DFT results

Si4O5N2 on (001) silicon, Si dangling bond (backed by three Si, a model of the Pb1 centre) near the interface, 1.0 Å into the Si from interface 2, total charge -1, reaction: Si-H + H in a bond of the channel → bare Si + H2 | r²SCAN (remark: one path at one site in one model; the bonds that change differ from those named; the same calculation in HSE06 missed its lab check) | energy of the initial state relative to the neutral dangling bond alone, H2 in the gas and an electron at the conduction edge of Si: -0.34 eV | energy of the transition state relative to the neutral dangling bond alone, H2 in the gas and an electron at the conduction edge of Si: 0.97 eV | energy of the final state relative to the neutral dangling bond alone, H2 in the gas and an electron at the conduction edge of Si: 0.52 eV
SiO2/Si(001) (model 2), Si dangling bond (backed by three Si, a model of the Pb1 centre) near the interface, 1.1 Å into the Si from interface 2, total charge -1, reaction: Si-H + H in a bond of the channel → bare Si + H2 | HSE (remark: one path at one site in one model; the bonds that change differ from those named; this method missed its lab check) | energy of the initial state relative to the neutral dangling bond alone, H2 in the gas and an electron at the conduction edge of Si: 0.31 eV | energy of the transition state relative to the neutral dangling bond alone, H2 in the gas and an electron at the conduction edge of Si: 0.99 eV | energy of the final state relative to the neutral dangling bond alone, H2 in the gas and an electron at the conduction edge of Si: 0.29 eV